Ag6Cu in No. 148; DFT-PBEsol; density of states within about 0.4 eV of the Fermi energy 0.270 states/eV per atom
fluorite-type PtSn2 in No. 225, Ag_Sn defect, 1 in 16; DFT (r2SCAN); density of states within about 0.4 eV of the Fermi energy 0.318 states/eV per atom
ordered Ta0.25Nb0.75As0.5P0.5 in No. 5, Vac_As^0 defect (site 1 of 2), 32-atom cell; rev-vdW-DF2; density of states within about 0.4 eV of the Fermi energy 0.400 states/eV per atom
MoVSe2Te2 in No. 156; hybrid DFT (HSE06); density of states within about 0.4 eV of the Fermi energy 0.092 states/eV per atom; degree of spin polarisation around EF 71.98 %; largest local spin magnetic moment μ_spin 1.310 Bohr magnetons
CoCu7 in No. 123, Zn_Co defect, 1 in 4; N12; density of states within about 0.4 eV of the Fermi energy 0.509 states/eV per atom; degree of spin polarisation around EF -37.11 %; total spin moment per cell 2.243 Bohr magnetons; largest local spin magnetic moment μ_spin 0.904 Bohr magnetons
FeCo2F6 in No. 162, Al_Co defect, 1 in 6; DFT (r2SCAN) (remark: doubtful: the cells may differ in a second way, such as a distortion that only some of them made, so their differences needn't come from the stated change); density of states within about 0.4 eV of the Fermi energy 0.327 states/eV per atom; degree of spin polarisation around EF -14.39 %
Cu in Fm-3m; DFT (LDA); density of states within about 0.4 eV of the Fermi energy 0.288 states/eV per atom
La7In in No. 225; mBEEF; density of states within about 0.4 eV of the Fermi energy 1.417 states/eV per atom
Fe2Si in No. 164; HSE12; density of states within about 0.4 eV of the Fermi energy 0.301 states/eV per atom; degree of spin polarisation around EF -39.39 %; largest local spin magnetic moment μ_spin 3.080 Bohr magnetons
Ti6In2N in No. 123; r2SCAN+SOC; density of states within about 0.4 eV of the Fermi energy 1.078 states/eV per atom
PdPtCu5 in No. 8; DFT-PBEsol; density of states within about 0.4 eV of the Fermi energy 0.373 states/eV per atom
V4AlSe8 in No. 216, Ti_V defect, 1 in 8; hybrid DFT (HSE06) (remark: doubtful: the cells may be in different spin or electronic states, so their differences needn't come from the stated change); density of states within about 0.4 eV of the Fermi energy 0.015 states/eV per atom; total spin moment per cell 13 Bohr magnetons; largest local spin magnetic moment μ_spin 1.917 Bohr magnetons
TiIr3 in No. 194, vanadium-for-Ti substitution, 1 in 6; TM; density of states within about 0.4 eV of the Fermi energy 0.795 states/eV per atom
ordered Sc2In0.5Ga0.5N in No. 187; r2SCAN+SOC; density of states within about 0.4 eV of the Fermi energy 0.473 states/eV per atom
CuMnTe2 in No. 115, Cu_i^0 defect, 32-atom cell; DFT (r2SCAN); density of states within about 0.4 eV of the Fermi energy 0.402 states/eV per atom; degree of spin polarisation around EF 69.49 %; total spin moment per cell 33 Bohr magnetons; largest local spin magnetic moment μ_spin 4.313 Bohr magnetons
Sn3Sb2As in No. 139, Vac_Sb^0 defect, 30-atom cell; DFT (r2SCAN); density of states within about 0.4 eV of the Fermi energy 0.437 states/eV per atom